| Crystal | Case | Theory | Remark | Result |
|---|---|---|---|---|
| the reaction CH* → C* + H* on Rh(111) precovered with 4.0 C per nm² | 1.01 nm² cell | harmonic transition-state theory on optB88-vdW//rev-vdW-DF2 | the same calculation in rev-vdW-DF2 missed its lab check on clean surfaces' barriers | log10(k1/s⁻¹), forward step, T = 200 °C 0.1; log10(k1/s⁻¹), forward step, T = 300 °C 2.4; log10(k1/s⁻¹), forward step, T = 400 °C 4.1; log10 of the reverse rate coefficient in s⁻¹ per surface site at 300 °C, for unit coverages of the reacting species 8.4 |
| reaction Ru(CH2CHCHCH2)(PhEt)* → Ru(CH2CHCHCH2)* + PhEt* on Ru(0001) precovered with 7.5 H per nm² | 1.59 nm² cell, PhEt: ethylbenzene | harmonic transition-state theory on r2SCAN+rVV10//rev-vdW-DF2 | the same calculation in rev-vdW-DF2 missed its lab check on clean surfaces' barriers; the barrier may be far too high, as the path may not begin at the reactant's lowest pose; may be too fast, as any rise to the separated fragments isn't counted | log10(k1/s⁻¹), forward step, T = 200 °C 8.3; log10(k1/s⁻¹), forward step, T = 300 °C 9.1; log10(k1/s⁻¹), forward step, T = 400 °C 9.6; log10 of the reactive uptake coefficient at 300 °C, excluding site blocking by the layer 0.0 |
| the reaction Ta(NH3)Cl3* → TaCl3* + NH3* on N-terminated ε-TaN(10-11) | - | harmonic transition-state theory on r2SCAN+rVV10//rev-vdW-DF2 | the same calculation in rev-vdW-DF2 missed its lab check on barriers | log10(k1/s⁻¹), forward step, T = 200 °C 2.7; log10(k1/s⁻¹), forward step, T = 300 °C 4.4; log10(k1/s⁻¹), forward step, T = 400 °C 5.7; log10 of the reverse rate coefficient in s⁻¹ per surface site at 300 °C, for unit coverages of the reacting species -0.5 |
| dissociation step *CCCHCCC → *CHCCC + *C2 on the (321) facet of Mo | - | harmonic transition-state theory on optB88-vdW//rev-vdW-DF2 | the same calculation in rev-vdW-DF2 missed its lab check on barriers | log10(k1/s⁻¹), forward step, T = 200 °C 5.2; log10(k1/s⁻¹), forward step, T = 300 °C 6.6; log10(k1/s⁻¹), forward step, T = 400 °C 7.6; log10 of the reverse rate coefficient in s⁻¹ per surface site at 300 °C, for unit coverages of the reacting species 1.1 |
| the reaction SiH2N(C(CH3)(NCH(CH3)2))(CH(CH3)2)* → iPr-amd* + SiH2* on Cu(111) | iPr-amd: N,N'-diisopropylacetamidinate | harmonic transition-state theory on rev-vdW-DF2 | this method missed its lab check on barriers | log10(k1/s⁻¹), forward step, T = 200 °C 4.5; log10(k1/s⁻¹), forward step, T = 300 °C 5.8; log10(k1/s⁻¹), forward step, T = 400 °C 6.7; log10 of the reverse rate coefficient in s⁻¹ per surface site at 300 °C, for unit coverages of the reacting species 9.9 |
| the reaction cyclo[CCCH2CH2CCCH2CH2]* + O* → cyclo[CCCH2CH2CCCH2CH]* + OH* on Ir(211) | - | harmonic transition-state theory on rev-vdW-DF2 | this method missed its lab check on barriers | log10(kf/s⁻¹) at 200 °C, per site at unit coverages -2.3; log10(kf/s⁻¹) at 300 °C, per site at unit coverages 0.4; log10(kf/s⁻¹) at 400 °C, per site at unit coverages 2.3; log10 of the reverse rate coefficient in s⁻¹ per surface site at 300 °C, for unit coverages of the reacting species -1.5 |
| the reaction CH3C(C)C(CH)CH3* → CH3C(C)C(C)CH3* + H* on Ru/Si-terminated CsCl-type RuSi(110) | - | harmonic transition-state theory on RPBE//rev-vdW-DF2 | - | log10(k1/s⁻¹), forward step, T = 200 °C 9.8; log10(k1/s⁻¹), forward step, T = 300 °C 10.4; log10(k1/s⁻¹), forward step, T = 400 °C 10.9; log10 of the reverse rate coefficient in s⁻¹ per surface site at 300 °C, for unit coverages of the reacting species 9.5 |
| the reaction CH3OH* → CH2OH* + H* on Al-terminated RuAl(100) | - | harmonic transition-state theory on r2SCAN+rVV10//rev-vdW-DF2 | the same calculation in rev-vdW-DF2 missed its lab check on barriers | log10(k1/s⁻¹), forward step, T = 200 °C -2.2; log10(k1/s⁻¹), forward step, T = 300 °C 0.3; log10(k1/s⁻¹), forward step, T = 400 °C 2.1; log10 of the reverse rate coefficient in s⁻¹ per surface site at 300 °C, for unit coverages of the reacting species 1.3; log₁₀ of the surface reaction probability per collision from the gas phase at 300 °C -8.8 |
| SiI2CH3* → SiICH3* + I* on the Si-terminated Mo3Si(110) surface | - | harmonic transition-state theory on rev-vdW-DF2 | this method missed its lab check on barriers | log10(k1/s⁻¹), forward step, T = 200 °C 11.0; log10(k1/s⁻¹), forward step, T = 300 °C 11.4; log10(k1/s⁻¹), forward step, T = 400 °C 11.6; log10 of the reverse rate coefficient in s⁻¹ per surface site at 300 °C, for unit coverages of the reacting species 11.2 |
| reaction Sc(cyclo[CCHCHCHCH])Cp2* → ScCp2* + cyclo[CCHCHCHCH]* on Al/Sc-terminated Al3Sc(111) | - | harmonic transition-state theory on r2SCAN+rVV10//rev-vdW-DF2 | the same calculation in rev-vdW-DF2 missed its lab check on barriers; the surface itself rearranges | log10(k1/s⁻¹), forward step, T = 200 °C 4.2; log10(k1/s⁻¹), forward step, T = 300 °C 5.6; log10(k1/s⁻¹), forward step, T = 400 °C 6.6; log10 of the reverse rate coefficient in s⁻¹ per surface site at 300 °C, for unit coverages of the reacting species 6.9 |
| the reaction SiI3CH2CHCH2* → CH2CHCH2* + SiI3* on Si-terminated IrSi(011) (axes b < a < c) | - | harmonic transition-state theory on r2SCAN+rVV10//rev-vdW-DF2 | the same calculation in rev-vdW-DF2 missed its lab check on barriers | log10(k1/s⁻¹), forward step, T = 200 °C 3.1; log10(k1/s⁻¹), forward step, T = 300 °C 5.0; log10(k1/s⁻¹), forward step, T = 400 °C 6.4; log10 of the reverse rate coefficient in s⁻¹ per surface site at 300 °C, for unit coverages of the reacting species -9.6; log₁₀ of the surface reaction probability per collision from the gas phase at 300 °C 0.0 |
| reaction N2* → 2 N* on N/Ti-terminated TiN(100) | - | harmonic transition-state theory on rev-vdW-DF2 | this method missed its lab check on barriers; a much lower path may exist | log10(k1/s⁻¹), forward step, T = 200 °C -26.2; log10(k1/s⁻¹), forward step, T = 300 °C -19.7; log10(k1/s⁻¹), forward step, T = 400 °C -15.1; log10 of the reverse rate coefficient in s⁻¹ per surface site at 300 °C, for unit coverages of the reacting species 3.8; log₁₀ of the surface reaction probability per collision from the gas phase at 300 °C -30.9 |
| SiClF2(ads) → SiClF(ads) + F(ads) on hexagonal MoSi2(10-11) (Si termination) | - | harmonic transition-state theory on optB88-vdW//rev-vdW-DF2 | the same calculation in rev-vdW-DF2 missed its lab check on barriers | log10(k1/s⁻¹), forward step, T = 200 °C 11.6; log10(k1/s⁻¹), forward step, T = 300 °C 11.7; log10(k1/s⁻¹), forward step, T = 400 °C 11.8; log10 of the reverse rate coefficient in s⁻¹ per surface site at 300 °C, for unit coverages of the reacting species 10.3 |
| the reaction SiH4* + Cl* → SiH3* + HCl* on W(110) | - | harmonic transition-state theory on r2SCAN+rVV10//rev-vdW-DF2 | the same calculation in rev-vdW-DF2 missed its lab check on barriers; only an estimate, as no saddle converged | log10(kf/s⁻¹) at 200 °C, per site at unit coverages -10.6; log10(kf/s⁻¹) at 300 °C, per site at unit coverages -6.2; log10(kf/s⁻¹) at 400 °C, per site at unit coverages -3.1; log10 of the reverse rate coefficient in s⁻¹ per surface site at 300 °C, for unit coverages of the reacting species 11.8 |
| surface reaction RhF* → Rh* + F* on the Si-terminated MnP-type RhSi(011) surface (axes b < a < c) | - | harmonic transition-state theory on r2SCAN+rVV10//rev-vdW-DF2 | the same calculation in rev-vdW-DF2 missed its lab check on barriers; a bond is so stretched that an adsorbate may be little more than its pieces | log10(k1/s⁻¹), forward step, T = 200 °C 9.4; log10(k1/s⁻¹), forward step, T = 300 °C 9.9; log10(k1/s⁻¹), forward step, T = 400 °C 10.3 |
| the reaction Al(CH3CH(CH2)CH3)Cl* → AlCl* + CH3CH(CH2)CH3* on Al-terminated Al3Ti(110) | - | harmonic transition-state theory on rev-vdW-DF2 | this method missed its lab check on barriers | log10(k1/s⁻¹), forward step, T = 200 °C 8.1; log10(k1/s⁻¹), forward step, T = 300 °C 8.9; log10(k1/s⁻¹), forward step, T = 400 °C 9.4; log10 of the reverse rate coefficient in s⁻¹ per surface site at 300 °C, for unit coverages of the reacting species 12.6 |